crystal; space group; system; functional; remark; result; expt.
PbAs2O6; P-31m; -; r2SCAN+rVV10; -; "shear modulus (Hill average) 63.72 GPa; Young's modulus (Hill average) 165.3 GPa; elastic constant C11 297.4 GPa; elastic constant C12 122.0 GPa; elastic constant C13 74.33 GPa"; -
cubic GeSe; -; -; DFT-PBE; -; "shear modulus (Hill average) 45.29 GPa; Young's modulus (Hill average) 108.1 GPa; elastic constant C11 161.5 GPa; elastic constant C12 7.41 GPa; elastic constant C44 31.26 GPa; Poisson's ratio (Hill average) 0.193"; -
Hf3Ta3Al6C10; P-3m1; -; SevenNet-l3i5 (machine-learned potential); -; "shear modulus (Hill average) 113.8 GPa; Young's modulus (Hill average) 289.6 GPa; elastic constant C11 375.1 GPa; elastic constant C12 161.1 GPa; elastic constant C13 122.5 GPa; elastic constant C33 348.1 GPa"; -
Hg3S2Se; I-4m2; -; DFT (LDA); doubtful; "shear modulus (Hill average) 14.52 GPa; Young's modulus (Hill average) 40.48 GPa; elastic constant C11 90.44 GPa; elastic constant C12 42.70 GPa; elastic constant C13 58.15 GPa; elastic constant C33 73.42 GPa"; -
SnCuO2; Pm; -; MACE-MPA-0 (machine-learned potential); -; "shear modulus (Hill average) 32.92 GPa; Young's modulus (Hill average) 86.76 GPa"; -
Re3Cr3Pt2; Amm2; -; PET-OMat-S (machine-learned potential); -; "shear modulus (Hill average) 111.6 GPa; Young's modulus (Hill average) 292.6 GPa"; -
SrHgPBr; Pmm2; -; MACE-MPA-0+D3(BJ) (machine-learned potential); -; "shear modulus (Hill average) 15.62 GPa; Young's modulus (Hill average) 40.14 GPa; Poisson's ratio (Hill average) 0.285; longitudinal speed of sound in a polycrystal 3.093 km/s; transverse speed of sound in a polycrystal 1.697 km/s; elastic Debye temperature 180.2 K"; -
MgCdCl4; P2/m; -; PET-OMat-S+D3(BJ) (machine-learned potential); -; "shear modulus (Hill average) 10.13 GPa; Young's modulus (Hill average) 26.23 GPa; Poisson's ratio (Hill average) 0.294"; -
CdMnTe2; P-4m2; -; MACE-MPA-0 (machine-learned potential); -; "shear modulus (Hill average) 12.78 GPa; Young's modulus (Hill average) 34.42 GPa; Poisson's ratio (Hill average) 0.347; longitudinal speed of sound in a polycrystal 3.290 km/s; transverse speed of sound in a polycrystal 1.593 km/s; elastic Debye temperature 163.2 K"; -
AlCu; Pm-3m; -; CHGNet 0.3.0 (machine-learned potential); doubtful: the cell is unstable against strain in DFT; "shear modulus (Hill average) 12.24 GPa; Young's modulus (Hill average) 35.51 GPa; elastic constant C11 122.8 GPa; elastic constant C12 119.3 GPa; elastic constant C44 32.85 GPa; Poisson's ratio (Hill average) 0.451"; AlCu (body-centred orthorhombic): Young's modulus = 138 GPa
InAl2P3; I-4m2; -; PET-OMAD-S (machine-learned potential); -; "shear modulus (Hill average) 36.14 GPa; Young's modulus (Hill average) 93.68 GPa; elastic constant C11 134.6 GPa; elastic constant C12 36.42 GPa; elastic constant C13 59.98 GPa; elastic constant C33 107.2 GPa"; -
MnCoNi6; P4/mmm; -; MEAM (force field); -; "shear modulus (Hill average) 82.08 GPa; Young's modulus (Hill average) 214.7 GPa; elastic constant C11 315.4 GPa; elastic constant C12 91.66 GPa; elastic constant C13 151.3 GPa; elastic constant C33 255.8 GPa"; -
PtAgCuGa; Pmmm; -; SevenNet-l3i5 (machine-learned potential); -; "shear modulus (Hill average) 30.29 GPa; Young's modulus (Hill average) 84.91 GPa; Poisson's ratio (Hill average) 0.402; longitudinal speed of sound in a polycrystal 3.902 km/s; transverse speed of sound in a polycrystal 1.582 km/s; elastic Debye temperature 216.4 K"; -
InY2AlN4; P-4m2; -; DFT-PBEsol; -; "shear modulus (Hill average) 43.77 GPa; Young's modulus (Hill average) 117.7 GPa; elastic constant C11 219.9 GPa; elastic constant C12 144.3 GPa; elastic constant C13 104.4 GPa"; -
gray As; R-3m; -; r2SCAN+rVV10; -; "shear modulus (Hill average) 30.10 GPa; Young's modulus (Hill average) 73.46 GPa; energy relative to the Cmce structure -4.46 meV/atom; Poisson's ratio (Hill average) 0.220"; Young's modulus = 39.8 GPa
ScZnSi; P-6m2; -; PET-OMat-S (machine-learned potential); -; "shear modulus (Hill average) 44.82 GPa; Young's modulus (Hill average) 112.2 GPa; elastic constant C11 200.0 GPa; elastic constant C12 64.21 GPa; elastic constant C13 69.40 GPa; elastic constant C33 57.69 GPa"; -
Na6LiAgS4; C2/m; -; PET-OMat-S (machine-learned potential); -; "shear modulus (Hill average) 14.28 GPa; Young's modulus (Hill average) 36.52 GPa"; -
Ba2ZrSnO6; P4/mmm; -; MACE-MPA-0 (machine-learned potential); -; "shear modulus (Hill average) 82.25 GPa; Young's modulus (Hill average) 206.5 GPa; elastic constant C11 259.5 GPa; elastic constant C12 78.10 GPa; elastic constant C13 80.83 GPa; elastic constant C33 267.4 GPa"; -
AgSbAsI; Pmc2_1; -; PET-OMAD-S (machine-learned potential); doubtful: it relaxed to a cell whose proportions differ from the given one's by over 8%; "shear modulus (Hill average) 7.52 GPa; Young's modulus (Hill average) 20.26 GPa; Poisson's ratio (Hill average) 0.346; longitudinal speed of sound in a polycrystal 2.187 km/s; transverse speed of sound in a polycrystal 1.060 km/s; elastic Debye temperature 118.6 K"; -
YInN2; P4/nmm; on the lattice of ScInN2; PET-OMAD-S (machine-learned potential); -; "shear modulus (Hill average) 142.5 GPa; Young's modulus (Hill average) 364.5 GPa; elastic constant C11 453.9 GPa; elastic constant C12 215.8 GPa; elastic constant C13 163.4 GPa; elastic constant C33 486.1 GPa"; -
B2 TiZn; -; started as CsCl type; PW91; -; "shear modulus (Hill average) 49.80 GPa; Young's modulus (Hill average) 132.5 GPa; elastic constant C11 145.7 GPa"; -
CdHgSe2; P-4m2; -; Stillinger-Weber (force field); -; "shear modulus (Hill average) 24.59 GPa; Young's modulus (Hill average) 63.81 GPa; energy relative to the P3m1 structure -0.05 meV/atom; Poisson's ratio (Hill average) 0.298; longitudinal speed of sound in a polycrystal 3.491 km/s; transverse speed of sound in a polycrystal 1.874 km/s"; -
CsAgF2; P4/mmm; -; PET-MAD-S 1.6 (machine-learned potential); -; "shear modulus (Hill average) 7.32 GPa; Young's modulus (Hill average) 20.66 GPa; elastic constant C11 47.06 GPa; elastic constant C12 45.21 GPa; elastic constant C13 22.56 GPa; elastic constant C33 74.01 GPa"; -
spinel CdGa2O4; -; -; SevenNet-0+D3(BJ) (machine-learned potential); -; "shear modulus (Hill average) 48.04 GPa; Young's modulus (Hill average) 131.7 GPa; elastic constant C11 199.8 GPa; elastic constant C12 153.7 GPa; elastic constant C44 78.16 GPa; Poisson's ratio (Hill average) 0.370"; -